First-principles data

At the r2SCAN+rVV10 level, a Mo atom (in Cl2Mo; bonded to 2 Cl, and to 3 Ta of the surface) of reacted MoCl5 (split into Cl2Mo (on Ta) and 3 × Cl (on Ta)) on bare θ-TaN(0001), ending in Ta (coverage 1.12 per nm²) (remark: the surface is metastable, as it has a lower form; other products may be lower) shows a shortest Mo–Cl bond of 2.31 angstrom, a Mo-Cl bond length (max) of 2.39 angstrom, a shortest Mo–Ta_surf bond distance of 2.55 angstrom, a distance from Mo to the farthest surface Ta atom bonded to it of 2.98 angstrom and a height relative to the topmost heavy atom of the surface before adsorption of 2.1 angstrom.
At the r2SCAN+rVV10 level, a Mo atom (bonded to 5 Cl) of intact adsorbed MoCl5 on bare Si(100), with buckled dimers (p(2×2)) (coverage 0.85 per nm²) (remark: may be in another magnetic state; at best metastable, as a reacted form is lower) shows a shortest Mo–Cl bond of 2.28 angstrom, a Mo-Cl bond length (max) of 2.50 angstrom and a height relative to the topmost heavy atom of the surface before adsorption of 1.5 angstrom.